First-principles data

1. TiTe4 (space group P4/mcc): DFT (r2SCAN) formation energy -0.47 eV/atom
2. Ta₂WTi (space group Fm3̄m): hybrid DFT (HSE06) (remark: without LO-TO splitting) highest zone-center phonon 216 cm-1
3. WHfNbO₆ (space group P1), in the unit cell of WHfTiO₆: DFT-PBEsol mean distance to the nearest neighbour 1.870 Å, mean distance from the Nb site to its 4 nearest neighbours 1.869 Å
4. CoNi₅ (space group P4/mmm), ε_[110] = +1.6%, uniaxial: r2SCAN+rVV10 magnetic moment 0.93 μB/atom